First-principles data

When gallium-site bismuth in gallium(III) nitride (neutral) is calculated with r2SCAN, the off-center displacement of Bi is 0.02 Å.